First-principles data

4H-SiC, osmium atom occupying a silicon lattice site (Os_Si), 4H polytype, charge +1, spin 1/2, on the quasi-cubic site of Si, about Cs symmetry, nucleus: Si with 4 C at 1.88 to 1.90 Å, 3.15 Å from the atom with the most spin by DD-PBE0 on HSE06 geometries → site spin magnetisation (Voronoi-cell integration) 0.000 electrons
ferroelectric orthorhombic HfO2, titanium atom occupying a hafnium lattice site adjacent to the hydrogen interstitial (Ti_Hf–H_i), charge 0, spin 1/2, about C1 symmetry, nucleus: Hf with 7 O at 2.03 to 2.23 Å, 3.89 Å from the atom with the most spin by HSE (remark: the electron may be partly the host's own) → site spin magnetisation (Voronoi-cell integration) 0.002 electrons, d-projected spin magnetization within the atom's PAW sphere 0.002 electrons